* AuTa₂ (Fmmm), in the unit cell of Ta₂Pd: r²SCAN lowest Γ-point phonon frequency excluding acoustic modes (imaginary reported as negative) 77.85 cm⁻¹
* Li₂NaO₉Ta₃ (P3̄m1): r²SCAN+D3(BJ)-ATM conduction-band effective mass 0.46 m_0